Computed values

rev-vdW-DF2 predicts that C2H4 adsorbed on Al/Ru-terminated RuAl(110) (remark: this method missed its lab check on binding energies) has a harmonic Gibbs free energy of adsorption at 10 Pa and 200 °C of -0.18 eV, a harmonic Gibbs free energy of adsorption at 10 Pa and 300 °C of 0.07 eV and a harmonic Gibbs free energy of adsorption at 10 Pa and 400 °C of 0.31 eV. r²SCAN+rVV10//rev-vdW-DF2 gives HF on θ-CuAl₂(101), Al/Cu termination (remark: the same calculation in rev-vdW-DF2 missed its lab check on binding energies) a harmonic Gibbs free energy of adsorption at 10 Pa and 200 °C of 0.68 eV, a harmonic Gibbs free energy of adsorption at 10 Pa and 300 °C of 0.87 eV and a harmonic Gibbs free energy of adsorption at 10 Pa and 400 °C of 1.06 eV. rev-vdW-DF2 gives Hf(N(CH3)2)4 adsorbed on Si-terminated HfSi(210) (axes b < c < a) (remark: this method missed its lab check on binding energies) a harmonic Gibbs free energy of adsorption at 10 Pa and 200 °C of -0.82 eV, a harmonic Gibbs free energy of adsorption at 10 Pa and 300 °C of -0.42 eV and a harmonic Gibbs free energy of adsorption at 10 Pa and 400 °C of -0.02 eV. optB88-vdW//rev-vdW-DF2 predicts that AlF₃ adsorbed on the Al-terminated Ni₂Al₃(10-11) surface (remark: the same calculation in rev-vdW-DF2 missed its lab check on binding energies) has a harmonic Gibbs free energy of adsorption at 10 Pa and 200 °C of -1.42 eV, a harmonic Gibbs free energy of adsorption at 10 Pa and 300 °C of -1.17 eV and a harmonic Gibbs free energy of adsorption at 10 Pa and 400 °C of -0.92 eV. optB88-vdW//rev-vdW-DF2 gives CuI adsorbed on η2-CuAl(001) terminated by Al and Cu (axes b < c < a) (remark: the same calculation in rev-vdW-DF2 missed its lab check on binding energies) a harmonic Gibbs free energy of adsorption at 10 Pa and 200 °C of -2.11 eV, a harmonic Gibbs free energy of adsorption at 10 Pa and 300 °C of -1.87 eV and a harmonic Gibbs free energy of adsorption at 10 Pa and 400 °C of -1.62 eV. rev-vdW-DF2 predicts that the aluminum acetylacetonate species Al(acac)(CH₃)₂ on Pt(111) (acac: acetylacetonate) (remark: this method missed its lab check on binding energies; a bond is so stretched that an adsorbate may be little more than its pieces; some starts fell apart, so it may be short-lived) has a harmonic Gibbs free energy of adsorption at 10 Pa and 200 °C of -0.18 eV, a harmonic Gibbs free energy of adsorption at 10 Pa and 300 °C of 0.15 eV and a harmonic Gibbs free energy of adsorption at 10 Pa and 400 °C of 0.47 eV. rev-vdW-DF2 predicts that HCl on Al-terminated D0₂₃-ZrAl₃(110) (remark: this method missed its lab check on binding energies) has a harmonic Gibbs free energy of adsorption at 10 Pa and 200 °C of 0.67 eV, a harmonic Gibbs free energy of adsorption at 10 Pa and 300 °C of 0.85 eV and a harmonic Gibbs free energy of adsorption at 10 Pa and 400 °C of 1.04 eV. optB88-vdW//rev-vdW-DF2 gives Al(N(CH₃)₂)2(N,N'-dimethylacetamidinate) adsorbed on NiAl(110) with mixed Al–Ni termination (Me-amd: N,N'-dimethylacetamidinate) (remark: the same calculation in rev-vdW-DF2 missed its lab check on binding energies) a harmonic Gibbs free energy of adsorption at 10 Pa and 300 °C of -0.11 eV and a harmonic Gibbs free energy of adsorption at 10 Pa and 400 °C of 0.28 eV. rev-vdW-DF2 predicts that CH₃F on Si/Ti-terminated Ti₅Si₃(0001) (remark: this method missed its lab check on binding energies; the program warned about an electronic state) has a harmonic Gibbs free energy of adsorption at 10 Pa and 200 °C of 0.51 eV, a harmonic Gibbs free energy of adsorption at 10 Pa and 300 °C of 0.72 eV and a harmonic Gibbs free energy of adsorption at 10 Pa and 400 °C of 0.93 eV.